Calculated properties

HSE06 + Boltzmann transport with a constant relaxation time gives BaAg2 in No. 191 (r²SCAN geometry) (remark: the same calculation in r2SCAN missed its lab check on Hall coefficients for a constant mean free path) a 295 K ordinary Hall coeff. (low field, B along a, − for electrons, + for holes) of -4.34 ×10⁻¹⁰ m³/C, a 295 K low-field ordinary Hall coefficient (B along c, electrons negative, holes positive) of -4.73 ×10⁻¹⁰ m³/C and a directional mean of the ordinary Hall coefficient for ω_cτ ≪ 1 at 295 K (R_H < 0 for electrons) of -4.47 ×10⁻¹⁰ m³/C.
ωB97M-V//r2SCAN+rVV10 gives bis(cyclopentadienyl)dimethylhafnium adsorbed on a full inhibitor layer of bis(dimethylamino)dimethylsilane (bound by SiMe2(NMe2)2 + H* → SiC4H12N* + C2H7N; 1.7 per nm²) on amorphous HfO2 surface with an OH density of 6.7 nm⁻² (cell footprint 1.19 nm²) (remark: not checked against measurements; one patch of a glass that a learned potential made) a non-dissociative adsorption energy (negative if bound) of -0.76 eV.
harmonic transition-state theory on optB88-vdW//rev-vdW-DF2 predicts that the step in which adsorbed BH3 and adsorbed F react to give adsorbed BH2 and adsorbed HF on Ir(211) (remark: the same calculation in rev-vdW-DF2 missed its lab check on barriers; an earlier saddle may be higher) has a base-10 logarithm of the per-site forward rate constant in s⁻¹ at 200 °C and unit coverages of 7.3, a base-10 logarithm of the per-site forward rate constant in s⁻¹ at 300 °C and unit coverages of 8.4, a base-10 logarithm of the per-site forward rate constant in s⁻¹ at 400 °C and unit coverages of 9.2 and a base-10 logarithm of the per-site reverse rate constant in s⁻¹ at 300 °C and unit coverages of 8.2.
LAK on r2SCAN geometries predicts that an O atom (bonded to 2 Ga and 1 Zn at 1.84 to 1.91 Å) in amorphous InGaZnO4 generated with a cooling rate of 270 K/ps (quenched, defect-free, sample ID 3) (remark: such values missed their lab check; a learned potential made the glass) has a ¹⁷O quadrupolar coupling constant C_Q of 4.25 MHz.